Simulation summary

Task: estimate the r2SCAN result for Pt2SnGeSe2 (P2_1) (-4.5% biaxial strain in the (001) plane).
Answer: total energy per atom referenced to zero strain 74.97 meV atom⁻¹ and average in-plane stress (tensile positive) -14.08 GPa